Calculated properties

SrCuCrF₇ in C2/c, monoclinic | r²SCAN | atomic volume: 14.0 Å3/atom
SnReF6 in Fm-3m | r²SCAN | magnetic moment per atom: 0.00 μB per atom